DFT results

optB88-vdW predicts that CuAgIn2Te4 (I-4) (remark: doubtful: it includes the strain energy of another functional's geometry) has an energy of mixing from CuInTe2 and AgInTe2 in the I-42d structure of 2.972 meV/atom.